MnS (I-4m2) by HSE06 => largest atomic spin magnetic moment 4.443 μB [experiment: MnS (α, Fm-3m): ordered moment 5 μB (for Mn, low temperature, neutron diffraction)]
YCrF6 (Fm-3m), lattice parameters set to YTiF6 values by LDA => largest atomic spin magnetic moment 2.777 μB
CsOsF6 (R-3), +3% axial strain along [1-100] at fixed cross-section by r2SCAN+D3(BJ)-ATM => largest atomic spin magnetic moment 1.675 μB, strain energy 1.442 meV per atom, uniaxial stress σ (positive in tension) 0.819 GPa
half-Heusler ErPtBi by LDA+U+SOC => largest atomic spin magnetic moment 2.804 μB